Within ωB97M-V//r2SCAN+rVV10, the reaction Hf(NMe2)4 → HfC8H24N4(H)* (in which the surface's O-H bond parts, with what it took from the surface in brackets; Hf(NMe2)4 = tetrakis(dimethylamido)hafnium) at a full inhibitor layer of 1-octanethiol (bound by OctSH + OH* → C8H17S* + H2O; 4.2 per nm²) on amorphous HfO2 film surface with an areal OH density of 6.7/nm² (1.19 nm² cell) (remark: not checked against measurements; from a constrained structure, not a true saddle; one patch of a glass that a learned potential made) is found to have a ΔE‡ relative to the separated reactants of 2.83 eV and an activation energy Ea referenced to the adsorbed state of 3.59 eV.